At the GGA-PBEsol level, BaSrCd4Ag2Zn2 in Amm2, orthorhombic shows a formation energy of -0.2 eV/atom. At the GGA-PBEsol level, InGa4N2As3 in R3m, rhombohedral shows a formation energy of 0.0 eV/atom. According to r²SCAN+D3(BJ), Hf4Ta4Se3S in I4mm, tetragonal has a formation energy of -0.9 eV/atom. According to r²SCAN-L, CoAu5 in Cmmm (remark: not the ground state) has a formation energy of 0.1 eV/atom. According to MACE-MPA-0 (machine-learned potential), Pt3P2 in P-4m2, tetragonal has a formation energy of -0.3 eV/atom. At the HSE06 level, MnCoPtAl in F-43m, cubic shows a formation energy of -0.8 eV/atom. At the LDA+SOC level, Ag2B2S3Se in C2 (remark: doubtful: it includes the strain energy of another functional's geometry) shows a formation energy of -0.3 eV/atom. At the mBEEF level, Sr2CuGa3 in Pmm2, orthorhombic (remark: doubtful: it includes the strain energy of another functional's geometry) shows a formation energy of -0.4 eV/atom. At the HSE06 level, InAl3As4 in P3m1 shows a formation energy of -0.5 eV/atom. According to r²SCAN, RbKPdBr2Cl2 in P2/m has a formation energy of -1.5 eV/atom. According to r²SCAN+D3(BJ), Al2TeS4 in C2/m, monoclinic has a formation energy of -0.9 eV/atom. According to HSE06, Sc2MnAgC in P4/mmm, tetragonal has a formation energy of -0.4 eV/atom. At the r²SCAN level, PtAg4Sn in C2/m shows a formation energy of 0.0 eV/atom. According to LDA, KGaSiS4 in I-4 has a formation energy of -1.0 eV/atom. At the SCAN level, Ga3B2As4Sb in Imm2, orthorhombic (remark: doubtful: it includes the strain energy of another functional's geometry) shows a formation energy of 0.0 eV/atom. At the GGA-PBEsol level, Ca2Zn3S4Te in R3m, rhombohedral shows a formation energy of -1.0 eV/atom. According to LDA, BaPdAs in P-6m2, hexagonal has a formation energy of -0.9 eV/atom. At the LDA level, Al2AsSb in I-42d, tetragonal shows a formation energy of -0.3 eV/atom. At the GGA-PBEsol level, SrPtZnAl2 in I4mm, tetragonal shows a formation energy of -0.6 eV/atom. At the optB88-vdW level, Ca2Pd3Si in R-3m, rhombohedral (remark: doubtful: it includes the strain energy of another functional's geometry) shows a formation energy of -0.8 eV/atom. At the r²SCAN level, NaMg3ZnPAs2 in Pmm2, orthorhombic shows a formation energy of -0.6 eV/atom. At the r²SCAN level, Mn3PdPt2Ni6 in C2/m, monoclinic shows a formation energy of -0.3 eV/atom. According to r²SCAN+SOC, Nb4Rh in I4/m, tetragonal has a formation energy of -0.2 eV/atom. At the GGA-PBEsol level, CaGaSiN in P4/nmm, tetragonal shows a formation energy of -0.6 eV/atom.